Compound & Space group & Functional & Remark & Mixing energy relative to Fe2CoGe and Fe2CoSi in the F-43m structure [meV atom⁻¹] \\
\hline
ordered Fe2CoSi0.25Ge0.75 & P-43m & DFT-HSE06 & doubtful: it includes the strain energy of another functional's geometry & -6.458 \\